Computed values

When atomic oxygen on the V monolayer supported on Pt/Ti(0001) is calculated with PET-MAD (a learned potential), the O chemisorption energy at 1/4 ML is -7.02 eV, the energy of adsorption of additional oxygen from 1/4 up to 1/2 monolayer coverage is -6.38 eV, the differential O adsorption energy from 1/2 to 1 ML is -5.60 eV and the perpendicular O vibrational frequency at 1/4 ML is 395 1/cm.